First-principles data

V on Si's site in 4H-SiC [P63mc] (4H polytype, quasi-cubic (k) Si site, charge +1, no free-carrier scattering, 1e20 defects/cm³, averaged over directions) was studied in r2SCAN + T-matrix and Boltzmann transport (remark: this method missed its lab check on dopants that give free carriers; the defect's scattering is probably a little low), where its phonon thermal conductivity kph at room temperature for a Casimir length of 20 nm equals 26.0 W/m·K, its phonon thermal conductivity kph at room temperature for a Casimir length of 100 nm equals 58.3 W/m·K and its phonon thermal conductivity kph at room temperature for a Casimir length of 1000 nm equals 120 W/m·K.